| Crystal | Symmetry | System | Theory | Result |
|---|---|---|---|---|
| monoclinic NiC2N2SeS | #8 | uniaxial strain ∥ [010]: -1.5% | r²SCAN+rVV10 | first-shell N bond distance (max.) 1.166 Å; average lateral strain 0.364 % |
| AuMnS2 | R-3m | - | SevenNet-l3i5 (machine-learned potential) | compression modulus 107 GPa |
| tetragonal Be2CuAlTe4 | #121 | - | HSE06 hybrid DFT | CBM effective mass 0.39 mₑ |
| triclinic Zn2SnGePAs3 | #1 | - | PBEsol+D3(BJ) | CBM effective mass 0.04 mₑ |